At the PET-OMat-S (machine-learned potential) level, a Co4PtNi8(110) slab in #12 (9.6 Å film) shows a surface energy of 2.4 J/m2. According to LDA, a KHS(110) slab in #26 (4.1 Å film) (remark: doubtful: it includes the strain energy of another functional's geometry) has a surface energy of 0.1 J/m2. At the LDA level, a CoNi2Sn4(110) slab in #12 (7.6 Å film) (remark: doubtful: it includes the strain energy of another functional's geometry) shows a surface energy of 1.4 J/m2. According to HSE06, a Hf3PTe3(010) slab in #11 (7.6 Å film) (remark: doubtful: it includes the strain energy of another functional's geometry) has a surface energy of 0.9 J/m2. According to PBEsol, a ScPd7Ga2(100) slab in #139 (8.0 Å film) has a surface energy of 1.7 J/m2. According to EAM (force field), a ZrCu3(0001) slab in #194 (8.4 Å film) has a surface energy of 1.2 J/m2. At the r²SCAN+rVV10 level, a Cs2SrMnBr6(10-10) slab in #164 (20.0 Å film) shows a surface energy of 0.2 J/m2. At the PBEsol level, the (100) surface of K2HgGeSe4 in I-42m (15.9 Å film) shows a surface energy of 0.2 J/m2. According to PET-OMat-S (machine-learned potential), a VW2Si6(010) slab in #71 (7.8 Å film) has a surface energy of 2.2 J/m2. According to HSE06, the (10-10) surface of AgF in P63/mmc (13.2 Å film) (remark: doubtful: it includes the strain energy of another functional's geometry) has a surface energy of 0.3 J/m2. According to MACE-MPA-0 (machine-learned potential), a Mg4Pt5Cu(110) slab in #123 (8.3 Å film) has a surface energy of 1.4 J/m2. At the PET-OMat-S (machine-learned potential) level, a ZrPd3(100) slab in #139 (7.9 Å film) shows a surface energy of 1.8 J/m2. At the PBEsol level, a hexagonal TbH3O3(0001) slab (7.0 Å film) shows a surface energy of 0.6 J/m2. At the HSE06 level, a NaBaHgBi(110) slab in #216 (14.1 Å film) shows a surface energy of 0.4 J/m2. At the sX-LDA level, the (100) surface of InAl2P2Sb in I-4m2 (4.1 Å film) (remark: doubtful: it includes the strain energy of another functional's geometry) shows a surface energy of 0.7 J/m2. At the optB88-vdW level, a PdZn3(100) slab in #139 (9.4 Å film) (remark: doubtful: it includes the strain energy of another functional's geometry) shows a surface energy of 1.2 J/m2. According to r2SCAN, a SrPdSi(001) slab in #198 (13.0 Å film) has a surface energy of 1.1 J/m2. At the PET-MAD-S 1.6 (machine-learned potential) level, a CuClI(010) slab in #2 (11.7 Å film) shows a surface energy of 0.4 J/m2. According to LDA, an Y5GaAl4(110) slab in #123 (7.5 Å film) (remark: doubtful: it includes the strain energy of another functional's geometry) has a surface energy of 1.4 J/m2. At the HSE06 level, a Ti2Pt(100) slab in #139 (11.0 Å film) (remark: doubtful: it includes the strain energy of another functional's geometry) shows a surface energy of 2.4 J/m2. At the LDA level, a Na2AgAsS4(100) slab in #82 (7.0 Å film) (remark: doubtful: it includes the strain energy of another functional's geometry) shows a surface energy of 0.4 J/m2. At the SevenNet-l3i5 (machine-learned potential) level, a Cd2HgTe3(010) slab in #44 (20.7 Å film) shows a surface energy of 0.2 J/m2. At the PBEsol+SOC level, the (001) surface of NpS in Fm-3m (8.1 Å film) shows a surface energy of 1.2 J/m2. According to HSE06, a Pd2NiAu(110) slab in #123 (3.9 Å film) (remark: doubtful: it includes the strain energy of another functional's geometry) has a surface energy of 1.3 J/m2. At the MS-PBEl level, a KAlS2(001) slab in #15 (7.6 Å film) (remark: doubtful: it includes the strain energy of another functional's geometry) shows a surface energy of 0.5 J/m2. According to SevenNet-l3i5+D3(BJ) (machine-learned potential), a KZrSe2F(010) slab in #11 (7.7 Å film) has a surface energy of 0.6 J/m2. According to r2SCAN, a Fe2HfSi2(010) slab in #57 (10.4 Å film) (remark: doubtful: it includes the strain energy of another functional's geometry) has a surface energy of 2.3 J/m2. According to PBEsol, a Pd2AuZn6(10-10) slab in #189 (12.7 Å film) has a surface energy of 1.3 J/m2. At the r²SCAN+SOC level, the (010) surface of RbGaP in C2/m (5.9 Å film) shows a surface energy of 0.4 J/m2. At the HSE06 level, a CaYPd4Al2(11-20) slab in #187 (10.8 Å film) (remark: doubtful: it includes the strain energy of another functional's geometry) shows a surface energy of 1.2 J/m2. At the HSE03 level, a Pb2SSe(001) slab in #129 (12.3 Å film) (remark: doubtful: it includes the strain energy of another functional's geometry) shows a surface energy of 0.1 J/m2. At the r²SCAN+rVV10 level, a Sr2La4Sn3O2(101) slab in #139 (14.5 Å film) shows a surface energy of 0.9 J/m2.